DFT results

According to rev-vdW-DF2, the band of the rock of CH3 bonded to C (mixed with the C-C stretch of CH2 bonded to C and Si; skeletal bend at Si bonded to C, two Cl and O; the lower in wavenumber of 2 such; one mode per cell) at the reacting site after the step O-H* + Si(nPr)Cl3 → O-Si(nPr)Cl2* + HCl on hydroxylated α-cristobalite SiO<sub>2</sub>(101) (single silanols, 4.9 OH/nm²) (cell covering 1.6 square nanometres) (remark: such values missed their lab check in r2SCAN+rVV10; the product may have lower forms) has a harmonic frequency of 887 1/cm.
According to r2SCAN+rVV10, the band of the scissor of SiH2 bonded to Ge and Si (mixed with the scissor of SiH2 bonded to Si; one mode per cell) at the reacting site after the step Si2H6(g) → Si2H5* + H* (at the two atoms of one dimer (bare Si and bare Ge)) on clean Si(001)-2×1 (2.4 nm² cell) (remark: the product may have lower forms) has a harmonic frequency of 913 1/cm and an ω<sub>harm</sub> (D in place of H) of 664 1/cm.